Calculated properties

r2SCAN run on tetragonal intermetallic MnFe2Pd (I4/mmm) (remark: not the ground state) finished: lowest optical phonon at the zone centre (negative if imaginary) = 144.7 cm⁻¹